Simulation summary

formula  case  method  remark  result
the gas-phase ligand exchange Sc(Me-amd)Cp2 + SiH3N(CH3)2 → Sc(N(CH3)2)Cp2 + SiH3N(C(CH3)(NCH3))(CH3)  Me-amd: N,N'-dimethylacetamidinate  PW6B95-D3(BJ)//ωB97X-D3(BJ)  not checked against measurements  transition-state enthalpy at 298 K (relative to the separated reactants, singlet path, step 1 of 2) 23.5 kJ/mol
the gas-phase addition VOCl3 + BCl3 → V(BCl2O)Cl4  -  PW6B95-D3(BJ)//ωB97X-D3(BJ)  not checked against measurements  transition-state enthalpy at 298 K (relative to the separated reactants, singlet path, step 2 of 2) 43.6 kJ/mol
the gas-phase silylation Pt(acac)2 + SiH2Cl2 → Pt(SiHCl2)(acac) + Hacac  Hacac: acetylacetone (enol), acac: acetylacetonate  PW6B95-D3(BJ)//ωB97X-D3(BJ)  not checked against measurements  transition-state enthalpy at 298 K (relative to the separated reactants, singlet path, step 1 of 2) 101.5 kJ/mol
reaction of Pt(acac)2 with SiCl4 in the gas phase to give Pt(acac)Cl and SiCl3OC(CH3)(CHC(CH3)(O))  acac: acetylacetonate  ωB97M-V//ωB97X-D3(BJ)  not checked against measurements  transition-state enthalpy at 298 K (relative to the separated reactants, singlet path, step 2 of 2) 68.6 kJ/mol
gas-phase ligand exchange MoCp2Cl2 + AlH3 → MoHCpCl2 + AlH2Cp  -  PBE0-D3(BJ)//ωB97X-D3(BJ)  not checked against measurements  transition-state enthalpy at 298 K (relative to the separated reactants, singlet path, step 2 of 2) -30.2 kJ/mol
gas-phase ligand exchange MoO2I2 + Al(N(CH3)2)3 → MoO2(N(CH3)2)I + Al(N(CH3)2)2I  -  ωB97M-V//ωB97X-D3(BJ)  not checked against measurements  transition-state enthalpy at 298 K (relative to the separated reactants, singlet path, step 2 of 2) -108.5 kJ/mol